ordered Zr0.5Ti0.5Ge2O6 [C2, monoclinic], Ti(i)⁰, relative to the pure elements, supercell of 36 atoms | DFT-r2SCAN | ΔE_f -1.77 eV
Sc5O2 [P-1, triclinic], Va(O)⁰, in the scandium-rich limit, using a cell of 28 atoms | DFT-PBEsol | ΔE_f -0.03 eV
Pd3Cu3Sn2 [Pmm2], neutral Pd-on-Cu antisite (site 1 of 2), 32-atom cell, from the pure elements | r²SCAN+SOC (remark: doubtful: it includes the strain energy of another functional's geometry) | ΔE_f -0.66 eV
CdZn5SeTe5 [Cm], neutral Te vacancy (site 2 of 5), 36-atom cell, from the pure elements | DFT-PBEsol | ΔE_f 2.51 eV
Al5GaP4As2 [P3m1, trigonal], Va(P)⁰ (site 4 of 4), relative to the pure elements, supercell of 36 atoms | BEEF-vdW (remark: doubtful: it includes the strain energy of another functional's geometry) | ΔE_f 4.13 eV
PtRhCa6 [P-31c, trigonal], Va(Rh)⁰, relative to the pure elements, supercell of 32 atoms | DFT-r2SCAN | ΔE_f 1.03 eV
Ru2LaGeP [I4mm, tetragonal], Va(Ru)⁰, relative to the pure elements, supercell of 25 atoms | DFT-r2SCAN | ΔE_f 1.71 eV
Pd2Ca5Ge [Fmmm, orthorhombic], Va(Pd)⁰ (site 2 of 2), relative to the pure elements, supercell of 32 atoms | DFT-r2SCAN (remark: doubtful: a label or description may not fit the structure that was computed) | ΔE_f 1.85 eV
AlCu2Ag [P4mm, tetragonal], Va(Ag)⁰, relative to the pure elements, supercell of 32 atoms | DFT-r2SCAN | ΔE_f 0.98 eV
ZnSc2O4 [R3m, rhombohedral], Va(Sc)⁰ (6-fold site), relative to the pure elements, supercell of 28 atoms | PET-OMat-S (machine-learned potential) | ΔE_f 12.43 eV
AlFe2Ta [P4/mmm, tetragonal], Va(Ta)⁰, relative to the pure elements, supercell of 32 atoms | SCAN+rVV10 (remark: doubtful: it includes the strain energy of another functional's geometry) | ΔE_f 4.89 eV
AgZnGaSe3 [Cm], neutral Zn-on-Ga antisite, 36-atom cell, from the pure elements | DFT (LDA) (remark: doubtful: it includes the strain energy of another functional's geometry) | ΔE_f 0.28 eV
ordered InP0.4Sb0.6 [Cm, monoclinic], Va(P)⁰ (site 2 of 2), relative to the pure elements, supercell of 40 atoms | DFT (LDA) (remark: doubtful: it includes the strain energy of another functional's geometry) | ΔE_f 2.08 eV
Ta2NbSi3C6 [P3m1], neutral Nb-on-Si antisite (site 1 of 3), 36-atom cell, from the pure elements | DFT-PBEsol | ΔE_f 1.12 eV
Al4Au3PtLa2 [P-4m2, tetragonal], Va(La)⁰, relative to the pure elements, supercell of 30 atoms | r²SCAN+SOC (remark: doubtful: it includes the strain energy of another functional's geometry) | ΔE_f 4.28 eV
Cr5Te6Se2 [C2/m, monoclinic], Te(Cr)⁰ (next to 2 Se and 4 Te), relative to the pure elements, supercell of 26 atoms | DFT-r2SCAN | ΔE_f 2.28 eV
Al3Ir2La [P6/mmm, hexagonal], Al(Ir)⁰, relative to the pure elements, supercell of 36 atoms | vdW-DF (remark: doubtful: it includes the strain energy of another functional's geometry) | ΔE_f 1.55 eV
SrNbO3 [R-3c], neutral Nb vacancy, 40-atom cell, from the pure elements | DFT-r2SCAN | ΔE_f 1.70 eV
ordered W0.5Mo0.5S1.25Te0.75 [P3m1, trigonal], Va(Te)⁰ (site 3 of 3), relative to the pure elements, supercell of 48 atoms | DFT (LDA) (remark: doubtful: it includes the strain energy of another functional's geometry) | ΔE_f 2.15 eV
V2Nb2CN3 [P3m1, trigonal], Va(C)⁰, relative to the pure elements, supercell of 32 atoms | DFT-HSE06 (remark: doubtful: it includes the strain energy of another functional's geometry) | ΔE_f 1.20 eV
Sn3Sb2As [I4/mmm, tetragonal], Sn(As)⁰, relative to the pure elements, supercell of 30 atoms | DFT-r2SCAN | ΔE_f 0.32 eV
Bi2Sr4O [P21/m, monoclinic], Va(Sr)⁰ (site 3 of 3), relative to the pure elements, supercell of 28 atoms | r²SCAN+D3(BJ)-ATM (remark: doubtful: it includes the strain energy of another functional's geometry) | ΔE_f 3.45 eV
Cu3Au2Pt2 [P-1, triclinic], Cu(Au)⁰, relative to the pure elements, supercell of 28 atoms | DFT-r2SCAN | ΔE_f -0.19 eV
SnHgCu2S2Se2 [C2, monoclinic], Va(Hg)⁰, relative to the pure elements, supercell of 32 atoms | r²SCAN+D3(BJ)+SOC (remark: doubtful: it includes the strain energy of another functional's geometry) | ΔE_f 1.28 eV
ordered ReO3-type ZrFeF6, Va(Zr)⁰, relative to the pure elements, supercell of 32 atoms | r²SCAN+rVV10 (remark: doubtful: the run may have ended in a false, metastable or unconverged electronic or spin state) | ΔE_f 10.41 eV
Ag2Pd2Sr7 [Imm2, orthorhombic], Ag(Sr)⁰ (next to 3 Ag), relative to the pure elements, supercell of 33 atoms | WC (remark: doubtful: it includes the strain energy of another functional's geometry) | ΔE_f 1.07 eV
ordered Hg0.5Zn0.5C2N2Se2 [P1, triclinic], Se(i)⁰, relative to the pure elements, supercell of 28 atoms | DFT-PBEsol | ΔE_f 1.01 eV
Ti3N [P6322], neutral Ti interstitial, 24-atom cell, N-rich | DFT-r2SCAN (remark: doubtful) | ΔE_f 5.10 eV
In6Ag3Sr2 [P31m, trigonal], Va(In)⁰ (10-fold site), relative to the pure elements, supercell of 33 atoms | DFT-r2SCAN | ΔE_f 1.21 eV
BiAg2Pd5 [C2/m, monoclinic], Pd(Bi)⁰, relative to the pure elements, supercell of 32 atoms | DFT-PBEsol | ΔE_f 1.07 eV
In3As2Sb [P63mc], neutral As-on-Sb antisite, 36-atom cell, from the pure elements | PET-OMat-S (machine-learned potential) | ΔE_f -0.34 eV
Nb10Ga3Sn3 [P1], neutral H interstitial, 32-atom cell, from the pure elements | r²SCAN+SOC (remark: doubtful: it includes the strain energy of another functional's geometry) | ΔE_f -0.33 eV